Calculated properties

According to PBEsol+U+SOC, the (010) surface of UTi2O6 (C2/m) (5.6 Å film) has a maximum local spin moment of 1.536 μB and a max. abs. orbital moment on a single atom of 3.414 μB. According to DFT (LDA), a neutral vacancy on the arsenic sublattice in AsBaCuS$_{4}$ (#82) (28-site supercell, all Δμ = 0 relative to the elemental phases) (remark: doubtful: it includes the strain energy of another functional's geometry) has a formation energy of 2.9 eV. According to DFT-PBEsol, the (11-20) surface of Ac2S2Te (P-3m1) (9.7 Å film) has an E$_{vac}$ − E$_{CBM}$ of 2.5 eV. According to HISS, InSn$_{3}$ (100) (#139) (7.0 Å thick layer) has a WF of 4.1 eV. According to hybrid DFT (HSE06), a neutral vacancy on the magnesium sublattice (10-fold site) in In$_{3}$Mg$_{2}$Rh (#51) (24-atom simulation cell) has a DOS near E$_{F}$ (about ±0.4 eV) of 0.340 states/eV per atom. According to DFT-PBEsol, gallium incorporated on the zinc sublattice in As$_{2}$AuLaZn (#156) (sublattice concentration 1/9) has a DOS near E$_{F}$ (about ±0.4 eV) of 0.167 states/eV per atom. At the DFT (r2SCAN) level, trirutile-type nickel tantalate (100) (4.7 Å thick layer) shows a maximum local spin moment of 1.667 μB. According to WC, the (001) surface of Pd2Ni (I4/mmm) (5.4 Å film) has a DOS near E$_{F}$ (about ±0.2 eV) of 1.447 states/eV per atom, a spin polarisation near the Fermi level of -65.07 % and a maximum local spin moment of 0.913 μB. According to DFT (r2SCAN), MgPd$_{4}$Sn$_{2}$ (0001) (#166) (21.7 Å thick layer) has a WF of 4.3 eV. According to SevenNet-0 (machine-learned potential), ordered Ga$_{2}$GeSe$_{0.5}$S$_{0.5}$ (#82) has a heat of formation of -0.3 eV/atom. According to BLYP, a (11$\bar{2}$0)-oriented film of As$_{2}$Mg$_{2}$Y (around 11 Å in thickness, indices relative to the ordered structure's axes, outermost Mg exchanged for Cd) has a WF of 3.6 eV. At the optB88-vdW level, MoTi$_{3}$ (110) (#74) (6.8 Å thick layer) shows a DOS near E$_{F}$ (about ±0.2 eV) of 1.559 states/eV per atom. According to DFT-PBEsol, Ni$_{5}$RhTi$_{6}$ (#12) has a heat of formation of -0.4 eV/atom. At the PET-OMat-S (machine-learned potential) level, the (101) surface of Fe4Co3 (I4/mmm) (8.3 Å film) shows an E$_{surf}$ of 2.7 J m-2. At the PET-OMAD-S (machine-learned potential) level, ordered Sr$_{0.7}$Ca$_{0.3}$ (#12) shows a heat of formation of 0.0 eV/atom. At the r²SCAN+D3(BJ)+SOC level, the neutral sulfur self-interstitial in ordered PtS$_{0.8}$Se$_{1.2}$ (#164) (45-site supercell, all Δμ = 0 relative to the elemental phases) (remark: doubtful: it includes the strain energy of another functional's geometry) shows a formation energy of 1.3 eV.